First-principles data

Hf0.5Zr0.5O2 + 6.25 at.% Lu + 6.25 at.% Ta (cation basis), orthorhombic Pbca, antipolar, cell and ions relaxed to zero stress, single Hf14Zr14Lu2Ta2O64 SQS cell
functional: r2SCAN meta-GGA
remark: not checked against measurements
relative energy with respect to the ferroelectric Pca2_1 phase: -13.1 meV per formula unit

isolated neutral C–Sb atom pair, state: lowest found, energy reference: free atoms
functional: scalar-relativistic Hartree-Fock
remark: not checked against measurements
V(r = 0.5 Å): 666.8 eV
V(r = 0.6 Å): 380.0 eV
V(r = 0.7 Å): 225.7 eV
V(r = 0.8 Å): 140.4 eV
V(r = 0.9 Å): 90.52 eV
V(r = 1 Å): 59.23 eV

reaction CH3NH* → CH3* + NH* on Si/Ti-terminated C54-TiSi2(131) (axes a < b < c)
functional: harmonic transition-state theory on RPBE//rev-vdW-DF2
log₁₀ of the forward rate constant k_f (s⁻¹) at 200 °C: -1.3
log₁₀ of the forward rate constant k_f (s⁻¹) at 300 °C: 1.3
log₁₀ of the forward rate constant k_f (s⁻¹) at 400 °C: 3.0
log10 of the reverse rate constant in s⁻¹ at 300 °C, per site at unit coverages: -6.1

Ni(iPr-amd)2 adsorbed on Al/Ni-terminated NiAl(110) precovered with 21.9 Ni per nm², 1.64 nm² cell, iPr-amd: N,N'-diisopropylacetamidinate
functional: r2SCAN+rVV10//rev-vdW-DF2
remark: the same calculation in rev-vdW-DF2 missed its lab check on clean surfaces; may include the slab's own magnetism
adsorption energy E_ads (negative = bound): -3.96 eV

ferroelectric LiTaO3, lithium-site antimony (Sb_Li)
functional: DD-RSH-CAM
remark: this charge state isn't settled
nearest-neighbour distance d_NN of Sb (neighbour: O), charge +4: 1.94 Å
off-centre displacement of the Sb atom at charge +4: 0.19 Å
nearest-neighbour distance d_NN of Sb (neighbour: O), charge +2: 2.17 Å
off-centre displacement of the Sb atom at charge +2: 0.05 Å

a-InGaZnO (In:Ga:Zn = 5:1:6), O atom (bonded to 4 Zn; 3.49 Å from the defect) at an O vacancy (charge 0; the missing O was bonded to 2 In and 2 Zn; nearest metals Zn at 2.1 Å, In at 2.3 Å, Zn at 2.3 Å, In at 2.5 Å and Zn at 2.9 Å)
functional: LAK on r2SCAN geometries
remark: such values missed their lab check; a learned potential made the glass; it may ionize in a larger cell
¹⁷O quadrupole coupling constant (C_Q): -3.29 MHz

bare W(110), tetrakis(dimethylamido)hafnium adsorbed on a full inhibitor layer of acetylacetone (enol) (bound by Hacac → C5H7O2* + ½ H2; 2.7 per nm²), less one molecule per cell,, 1.48 nm² cell
functional: transition-state theory on r2SCAN+rVV10
remark: not checked against measurements; with estimated vibrations
k_B T² d ln k_des/dT for molecular desorption at 250 °C: 0.81 eV
log10 A (s⁻¹), molecular desorption, 250 °C: 19.1
log10[k_des,mol (s⁻¹)] at 150 °C: 9.5
log10[k_des,mol (s⁻¹)] at 250 °C: 11.3
log10[k_des,mol (s⁻¹)] at 350 °C: 12.6

a-InGaZnO (In:Ga:Zn = 10:1:1), O atom (bonded to 4 In; 3.70 Å from the defect) at interstitial H (charge -1; as a hydroxyl; nearest metals In at 2.4 Å, In at 2.5 Å, In at 2.6 Å, In at 2.7 Å and In at 2.9 Å)
functional: HSE06 on r2SCAN geometries
remark: such values missed their lab check; a learned potential made the glass; the structure isn't a minimum in HSE06; it may ionize in a larger cell; metals trap two of the electrons, and in HSE06 such forms are almost never as stable as charge +1; includes a lasting rearrangement of the glass
¹⁷O quadrupole coupling constant (C_Q): 2.68 MHz